Q: What does r2SCAN+rVV10 give for LaBi6SbS12 (space group P21/m, monoclinic)?
A: The enthalpy of formation is -0.69 eV/atom.

Task: estimate the r2SCAN+rVV10 result for Ca2(CN2)F2 (space group P-3m1, trigonal).
Answer: enthalpy of formation -2.43 eV/atom

Q: What does PBE0 give for Ni6V2O9 (space group P-31c, trigonal)?
A: The enthalpy of formation is -1.84 eV/atom.

Q: What does DFT (r2SCAN) give for La6N5F (space group C2/c)?
A: The enthalpy of formation is -1.84 eV/atom.

Task: estimate the r2SCAN+rVV10 result for In4SnBi2Te (space group Cm, monoclinic).
Answer: enthalpy of formation -0.07 eV/atom

Q: What does r2SCAN+rVV10 give for Cs2PtSe2 (space group Immm, orthorhombic)?
A: The enthalpy of formation is -1.09 eV/atom.

Task: estimate the hybrid DFT (HSE06) result for K3DyMgHfO6 (space group P6322, hexagonal).
Answer: enthalpy of formation -2.65 eV/atom

Task: estimate the DFT (r2SCAN) result for Na3IrHg2Sn3 (space group P-62m, hexagonal).
Answer: enthalpy of formation -0.27 eV/atom

Q: What does DFT (r2SCAN) give for Ni4GaSi7 (space group I41/a, tetragonal)?
A: The enthalpy of formation is -0.38 eV/atom.

Q: What does DFT (r2SCAN) give for HfAlSi (space group Cmcm, orthorhombic)?
A: The enthalpy of formation is -0.49 eV/atom.

Q: What does DFT (r2SCAN) give for Ra5BiSc2O7 (space group P4/mmm, tetragonal)?
A: The enthalpy of formation is -2.83 eV/atom.

Task: estimate the HSEsol result for Pb31TeSe32 (space group C2/m).
Answer: enthalpy of formation -0.56 eV/atom

Task: estimate the DFT (r2SCAN) result for K6Tl3Hg10VS20 (space group C2, monoclinic).
Answer: enthalpy of formation -0.60 eV/atom

Q: What does DFT (r2SCAN) give for La2PdGe (space group P21/m)?
A: The enthalpy of formation is -0.89 eV/atom.

Q: What does r2SCAN+rVV10 give for Bi2SeS2 (space group R-3m, rhombohedral)?
A: The enthalpy of formation is -0.41 eV/atom.

Task: estimate the DFT (r2SCAN) result for KNaBa7Al12O24Te (space group Pm, monoclinic).
Answer: enthalpy of formation -3.12 eV/atom

Q: What does DFT (r2SCAN) give for Au2Zr5N4 (space group P63/mmc, hexagonal)?
A: The enthalpy of formation is -1.49 eV/atom.

Task: estimate the DFT (r2SCAN) result for SrZn12 (space group Ima2).
Answer: enthalpy of formation -0.15 eV/atom

Task: estimate the DFT (r2SCAN) result for Ni16CuGa7Al8 (space group Cmm2, orthorhombic).
Answer: enthalpy of formation -0.51 eV/atom

Q: What does DFT (r2SCAN) give for HfTi2N3 (space group Cmmm)?
A: The enthalpy of formation is -1.90 eV/atom.

Task: estimate the DFT (r2SCAN) result for BiZr9Te17 (space group P3m1, trigonal).
Answer: enthalpy of formation -1.00 eV/atom

Task: estimate the hybrid DFT (HSE06) result for Na2AuTaO4 (space group C2/c, monoclinic).
Answer: enthalpy of formation -2.00 eV/atom

Q: What does DFT (r2SCAN) give for AgCuAl2Te4 (space group I-4, tetragonal)?
A: The enthalpy of formation is -0.42 eV/atom.

Task: estimate the DFT (r2SCAN) result for Ag21Cd3Si7BO32 (space group R3, rhombohedral).
Answer: enthalpy of formation -1.26 eV/atom

Task: estimate the DFT (r2SCAN) result for RbCaAu2As2 (space group P-3m1, trigonal).
Answer: enthalpy of formation -0.74 eV/atom

Task: estimate the r2SCAN+U result for KMnO(PO4) (space group Pna21, orthorhombic).
Answer: enthalpy of formation -2.30 eV/atom

Task: estimate the hybrid DFT (HSE06) result for Be2SnSiP4 (space group I-4, tetragonal).
Answer: enthalpy of formation -0.36 eV/atom

Task: estimate the DFT (r2SCAN) result for TaCu3Po3Se (space group R3m).
Answer: enthalpy of formation -0.20 eV/atom

Q: What does DFT (r2SCAN) give for ScCoC2 (space group P4/nmm, tetragonal)?
A: The enthalpy of formation is -0.35 eV/atom.

Task: estimate the r2SCAN+rVV10 result for Nb3I6F (space group Cmce, orthorhombic).
Answer: enthalpy of formation -0.91 eV/atom

Q: What does DFT (r2SCAN) give for Mg2Sc2Zr6C3N7 (space group Cmmm, orthorhombic)?
A: The enthalpy of formation is -1.56 eV/atom.

Task: estimate the DFT (r2SCAN) result for Lu2RuAl (space group P4/mmm).
Answer: enthalpy of formation -0.54 eV/atom